Computed values

formula; space group; method; energy of mixing ΔE_mix (reference states: Rb₂SnBr₆ and Rb₂SnCl₆, both in space group Fm3̄m) [meV per atom]
Rb₂SnBrCl₅; I4mm, #107; HSE06; 2.639